formula	symmetry	system	functional	remark	result
BaCa(O2)2	P-1	-	DFT (r2SCAN)	-	highest polar longitudinal frequency 457 cm-1
Ti5P3	P63/mcm	-	DFT (r2SCAN)	-	rms displacement along one axis at 0 K (Ti) 0.042 Å; rms displacement along one axis at 0 K (P) 0.045 Å
Rb5Fe3O6	I-42d	-	r2SCAN+U and HSE06	-	largest harvesting figure 0.12 GPa
CsK2PdF5	P4/mbm	-	DFT (r2SCAN)	-	mean phonon frequency (Cs) 63 cm-1; mean phonon frequency (K) 134 cm-1; mean phonon frequency (Pd) 190 cm-1; mean phonon frequency (F) 247 cm-1
RbZnPO4	P2_1	-	DFT (r2SCAN)	-	elastic constant (C46) -4.0 GPa
K2NiF4-type Sr2SnO4	I4/mmm	mobile electrons	HSE06 + SOC	-	Seebeck coefficient at 900 K (doping 1e+18 per cm³) -504 μV/K; Seebeck coefficient at 900 K (doping 1e+19 per cm³) -308 μV/K; Seebeck coefficient at 900 K (doping 1e+20 per cm³) -133 μV/K
PdPtS2	Pmmm	evaluated at temperature T = 600 K	DFT (r2SCAN)	-	lattice thermal conductivity (a) 20 W/(m K); lattice thermal conductivity (b) 31 W/(m K); lattice thermal conductivity (c) 19 W/(m K)
beta-ZnC2O4	-	-	DFT (r2SCAN)	-	percent change of axes for 1 percent of volume (a) 0.00; percent change of axes for 1 percent of volume (b) 0.69; percent change of axes for 1 percent of volume (c) 0.28
RbAuO	I4/mmm	-	DFT (r2SCAN)	-	highest phonon frequency 565 cm-1; highest longitudinal phonon frequency at gamma 565 cm-1; mean phonon frequency 196 cm-1; Debye temperature of the mean phonon frequency 376 K; widest phonon gap 169 cm-1; zero point energy 36.4 meV/atom
CdI2-type MnI2	-	evaluated at temperature T = 300 K	r2SCAN+U+rVV10	-	frequency below which heat is carried (50%) 39 cm-1; frequency below which heat is carried (90%) 79 cm-1
NiAs-type PtBi	-	-	PBEsol + SOC	-	plasma energy (a) 6.7 eV; plasma energy (c) 5.7 eV
LaBiO3	R3c	-	DFT (r2SCAN)	signs depend on the cell's orientation	piezoelectric strain coefficient (d15) -92.0 pC/N; piezoelectric strain coefficient (d22) -63.7 pC/N; piezoelectric strain coefficient (d31) -13.1 pC/N; piezoelectric strain coefficient (d33) 4.5 pC/N